Simulation summary

MoMgZn2 (P4/mmm)
functional: r2SCAN meta-GGA
volumetric mass density: 6.718 g/cc
avg. NN distance r_NN: 2.729 Å
unit-cell edge length a: 2.729 Å
lattice constant c: 8.334 Å
mean distance d_avg of the 12 nearest atoms from the Mg site: 2.839 Å

LaAgAuSi2 (F222)
functional: r2SCAN meta-GGA
volumetric mass density: 8.469 g/cc
avg. NN distance r_NN: 2.634 Å
mean Ag–neighbor distance (4 nearest neighbors): 2.600 Å
mean Au–neighbor distance (4 nearest neighbors): 2.600 Å

BaPtCd3 (I4mm)
functional: r2SCAN meta-GGA
volumetric mass density: 8.551 g/cc
avg. NN distance r_NN: 2.908 Å
unit-cell edge length a: 4.547 Å
average Cd-site bond length (first coordination sphere): 2.871 Å

BaPb3Se4 (Cmmm)
functional: r2SCAN meta-GGA
volumetric mass density: 7.136 g/cc
avg. NN distance r_NN: 3.118 Å
unit-cell edge length a: 8.913 Å
unit-cell parameter b: 12.59 Å
lattice constant c: 4.457 Å
mean distance d_avg of the 6 nearest atoms from the Se site: 3.151 Å

Hf2InC (R3m)
functional: r2SCAN meta-GGA
volumetric mass density: 11.40 g/cc
avg. NN distance r_NN: 2.481 Å
unit-cell edge length a: 3.306 Å
lattice constant c: 22.34 Å
shortest interatomic distance involving In: 3.143 Å
observed: Hf2InC (P63/mmc): density 11.57 g/cm³ (theoretical density from lattice parameters)

YAl2 (P6/mmm)
functional: DFT (PBEsol)
volumetric mass density: 3.872 g/cc
avg. NN distance r_NN: 2.788 Å
unit-cell edge length a: 4.531 Å
lattice constant c: 3.447 Å
mean distance d_avg of the 3 nearest atoms from the Al site: 2.616 Å
observed: YAl2 (Fd-3m): density 3.933 g/cm³ (X-ray density)

YRhAgZn (F-43m)
functional: r2SCAN meta-GGA
volumetric mass density: 8.429 g/cc
avg. NN distance r_NN: 2.858 Å
unit-cell edge length a: 6.601 Å
mean distance d_avg of the 8 nearest atoms from the Ag site: 2.858 Å

CdZn6Te7 (R3m)
functional: r2SCAN meta-GGA
volumetric mass density: 5.625 g/cc
avg. NN distance r_NN: 2.657 Å
unit-cell edge length a: 4.363 Å
lattice constant c: 75.10 Å
mean distance d_avg of the 4 nearest atoms from the Te site: 2.677 Å

Fr2Li3IBr4 (Cm)
functional: r2SCAN meta-GGA
volumetric mass density: 4.458 g/cc
avg. NN distance r_NN: 2.809 Å
unit-cell edge length a: 16.32 Å
unit-cell parameter b: 4.417 Å
lattice constant c: 10.36 Å
lattice angle β of the conventional cell: 114.3 deg

Mo2Co2PtNi (P4/mmm)
functional: r2SCAN meta-GGA
volumetric mass density: 11.99 g/cc
avg. NN distance r_NN: 2.507 Å
unit-cell edge length a: 3.124 Å
lattice constant c: 8.002 Å
mean distance d_avg of the 8 nearest atoms from the Mo site: 2.537 Å

Cu2CdHfSe2Te2 (Fmm2)
functional: HSE06 hybrid DFT
volumetric mass density: 6.253 g/cc
avg. NN distance r_NN: 2.549 Å
unit-cell edge length a: 8.591 Å
unit-cell parameter b: 8.613 Å
lattice constant c: 11.93 Å
mean distance d_avg of the 4 nearest atoms from the Cu site: 2.550 Å

Hf2Ti2CN3 (P-3m1)
functional: r2SCAN meta-GGA
volumetric mass density: 9.729 g/cc
avg. NN distance r_NN: 2.194 Å
unit-cell edge length a: 3.068 Å
lattice constant c: 10.61 Å
mean distance d_avg of the 6 nearest atoms from the Ti site: 2.171 Å